First-principles data

[HSE06 on r2SCAN+rVV10 geometries] polar orthorhombic (Pca21) HfO2 with Gd on 12.5% of the cation sites and compensating vacancies on 3.12% of the O sites, (111) film at -2% biaxial strain, one quasi-random Hf28Gd4O62 cell, uniform polarization reversal through the tetragonal structure (remark: not checked against measurements; the tetragonal structure is distorted; the reversed state isn't stable): barrier toward the tetragonal phase = 35.1 meV per formula unit
[HSE06 on r2SCAN+rVV10 geometries] polar orthorhombic Hf0.25Zr0.75O2 (space group 29) with cation-site Ba at 6.25% and compensating O vacancies on 3.12% of the O sublattice, no applied stress, one quasirandom Zr23Hf7Ba2O62 supercell, single-domain homogeneous reversal by way of the T phase (P4_2/nmc) (remark: not checked against measurements; the tetragonal structure is distorted; the reversed state isn't stable): barrier toward the tetragonal phase = 29.4 meV per formula unit
[HSE06 on r2SCAN+rVV10 geometries] polar orthorhombic (Pca21) Hf0.5Zr0.5O2 with Si on 6.25% of the cation sites and Ce on 6.25% of the cation sites, stress-free, one quasi-random Hf14Zr14Si2Ce2O64 cell, uniform polarization reversal through the tetragonal structure (remark: not checked against measurements; the tetragonal structure is distorted; the reversed state isn't stable): barrier toward the tetragonal phase = 7.6 meV per formula unit
[r2SCAN+rVV10] polar orthorhombic ZrO2 (space group 29) with cation-site Ca at 6.25% and compensating O vacancies on 3.12% of the O sublattice, (111) layer under equibiaxial strain of 0%, one Zr30Ca2O62 special quasi-random cell, domain-wall-free polarization reversal through the tetragonal phase (remark: not checked against measurements; the polar phase is strongly distorted; the tetragonal structure is distorted; the reversed state isn't stable): barrier toward the tetragonal phase = 5.1 meV per formula unit